Task: estimate the detailed balance with unit sticking on optB88-vdW//rev-vdW-DF2 result for the MoOF₃ adsorbate on Mo(321) (remark: the same calculation in rev-vdW-DF2 missed its lab check on binding energies).
Answer: log10 k_des (s⁻¹) at 200 °C -36.1, log10 k_des (s⁻¹) at 300 °C -26.4 and log10 k_des (s⁻¹) at 400 °C -19.6

Q: What does detailed balance with unit sticking on optB88-vdW//rev-vdW-DF2 give for atomic F adsorbed on Mo/Si-terminated tetragonal MoSi2(110) (remark: the same calculation in rev-vdW-DF2 missed its lab check on binding energies)?
A: The log10 k_des (s⁻¹) at 200 °C is -37.7, the log10 k_des (s⁻¹) at 300 °C is -28.6 and the log10 k_des (s⁻¹) at 400 °C is -22.3.

Task: estimate the detailed balance with unit sticking on RPBE//rev-vdW-DF2 result for the RuO₂ adsorbate on Ru(10-15) (remark: the same calculation in rev-vdW-DF2 missed its lab check on binding energies).
Answer: log10 k_des (s⁻¹) at 200 °C -36.5, log10 k_des (s⁻¹) at 300 °C -27.1 and log10 k_des (s⁻¹) at 400 °C -20.5